DFT-LDA gives BaSrIn<sub>2</sub>O<sub>6</sub> (space group No. 225) (remark: doubtful: the cell and its end members may not have kept one structure) an energy relative to the composition-weighted average of BaInO<sub>3</sub> and SrInO<sub>3</sub> in their Pm-3m forms of 3.161 meV per atom.